Simulation summary

Compound, Space group, Method, Density [g/cc]
Pb3TeO6, C2/m, vdW-DF-cx, 9.02